According to GGA-PBE, ordered Cd0.5Zn0.5S in P-4m2 has a computed E_g of 1.35 eV. According to r²SCAN, hexagonal close-packed yttrium has a computed E_g of 0.00 eV. In the lab, Y (P63/mmc) shows a band gap of 0 eV (α, a metal, no gap).